Calculated properties

hexagonal Laves phase Os₂Y | vdW-DF | average DOS within approximately ±0.4 eV of the Fermi level 0.925 states/eV per atom
WNbS₂Se₂ (P-6m2) | GFN1-xTB (tight binding) (remark: doubtful: it relaxed to a cell whose proportions differ from the given one's by over 8%) | average DOS within approximately ±0.4 eV of the Fermi level 0.571 states/eV per atom